Compound; Space group; Case; Functional; Remark; Result
CH10AlFN2O6P2; Cmcm; silicon at the aluminum position, in equilibrium with the host's decomposition products; r2SCAN+rVV10 with HSE06 band edges; -; formation energy with the Fermi level at midgap 0.74 eV
Rb2AuBr5; I4mm; -; r2SCAN+rVV10 shifted to the HSE06 gap; -; direct absorption coefficient at 589 nm 57 per μm
Rb3MnCl5; I4/mcm; -; r2SCAN with spin–orbit coupling; -; "orbital contribution to the Mn magnetic moment with spins oriented along the c axis 0.004 μ_B; Mn orbital magnetic moment (spin quantization axis along a) 0.005 μ_B"
Bi(0001) on MgO(001) (rock salt structure); -; -; r2SCAN+rVV10; -; interfacial distance 3.25 Å
BiIrO4; C2/c; -; r2SCAN; -; magnitude of the Ir spin magnetic moment with spin-orbit coupling 0.46 μ_B
Mn3Cu4Ge2; P-62m; -; r2SCAN with spin–orbit coupling; -; magneto-crystalline anisotropy energy E_MCA 0.099 meV per magnetic atom
PbBi2S4(001) [Pnma]/PbTiO3(100) [P4mm]; -; -; r2SCAN+rVV10 with HSE06 band edges; -; conduction band offset (PbBi2S4 relative to PbTiO3) -1.33 eV
Bi2AuO5; P4/ncc; -; r2SCAN; -; "Bi-site field-gradient asymmetry parameter 0.52; Vzz at the Au nucleus 1.26 ×10²¹ V/m²; Au-site field-gradient asymmetry parameter 0.00"
Ba2Pd3AuGe4; P-4m2; 197Au Mössbauer spectrum; r2SCAN; -; "nuclear quadrupole splitting of Au 1.09 mm/s; Vzz at the Au nucleus 10.2 ×10²¹ V/m²; Au-site field-gradient asymmetry parameter 0.00"
Ba2ThTcO6; Fm-3m; -; r2SCAN with spin–orbit coupling; -; "orbital contribution to the Tc magnetic moment with spins oriented along the c axis -0.059 μ_B; orbital contribution to the O magnetic moment with spins oriented along the c axis 0.003 μ_B; Tc orbital magnetic moment (spin quantization axis along a) -0.058 μ_B; O orbital magnetic moment (spin quantization axis along a) 0.003 μ_B"
Ti4NbMn5; P4/mmm; -; r2SCAN; -; distance to the convex hull 18 meV per atom
MnAuZn; I4mm; -; r2SCAN with spin–orbit coupling; -; "orbital contribution to the Mn magnetic moment with spins oriented along the c axis 0.003 μ_B; orbital magnetic moment of manganese with spins along the b axis 0.009 μ_B"
Ir2S3; Pbcn; -; r2SCAN with spin–orbit coupling; The undoped crystal's own electrons and holes change the coefficient by 10 μV/K or more up to 10¹⁸ per cm³ at 900 K, and the second set's often at heavier doping and lower temperature too. Those values hang on the gap, and on giving electrons and holes the same relaxation time. r2SCAN usually makes a gap too narrow; "thermopower S (undoped, b direction, 600 K) 53 μV/K; thermopower S (undoped, b direction, 900 K) 21 μV/K"
YFeW2O8; P-1; -; r2SCAN; -; Néel temperature 51 K
V2Ir3Pt3; P-6m2; -; r2SCAN with spin–orbit coupling; -; "orbital contribution to the Ir magnetic moment with spins oriented along the c axis 0.019 μ_B; Ir orbital magnetic moment (spin quantization axis along a) 0.016 μ_B"
IrPSe; Pbca; 193Ir Mössbauer spectrum; r2SCAN; -; "nuclear quadrupole splitting of Ir 0.91 mm/s; Vzz at the Ir nucleus 5.52 ×10²¹ V/m²; Ir-site field-gradient asymmetry parameter 0.65"
Ba3Sr2Sb3; P63/mcm; -; r2SCAN+rVV10; -; "distance to the convex hull 9 meV per atom; atomization energy per atom 3.61 eV/atom; formation energy with SOC -1.239 eV/atom"
Ag2HgSnSe3S; Cm; -; GW (G0W0@HSE06); -; calculated band gap Eg 0.92 eV
PdSe2(001) [Pbca] with a Ta(110) [Im-3m] overlayer; -; -; r2SCAN+rVV10 with HSE06 band edges; this method failed a lab check: a barrier's change between two metals on one substrate; Schottky barrier to the conduction band 0.39 eV
LaGaIrO6; P-31c; iridium-193 Mössbauer spectra; r2SCAN; -; "nuclear quadrupole splitting of Ir 0.46 mm/s; Vzz at the Ir nucleus 2.89 ×10²¹ V/m²; Ir-site field-gradient asymmetry parameter 0.38"
CaLaIrGe2; C2/m; -; r2SCAN; -; La-site field-gradient asymmetry parameter 0.67
garnet-type Sr3Y2Ge3O12; -; T = 300 K; r2SCAN; -; "ω at 50% κph accumulation (100 nm grains) 73 1/cm; ω at 90% κph accumulation (100 nm grains) 176 1/cm"
CuZn2GaTe4; I-42m; neutral Ga vacancy, Ga-rich; r2SCAN+rVV10; -; unrelaxed formation energy E_f 2.87 eV
Ac3Re2O10; C2/m; -; r2SCAN shifted to the HSE06 gap; -; direct absorption coefficient at 589 nm 11 per μm